Computed values

Sr3CaGe8 [R32], (10-11) surface
functional: r²SCAN
specific surface energy: 0.67 J m-2

orthorhombic VWNi6 [Pmm2, orthorhombic]
functional: r²SCAN
formation energy from the elements: -0.14 eV/atom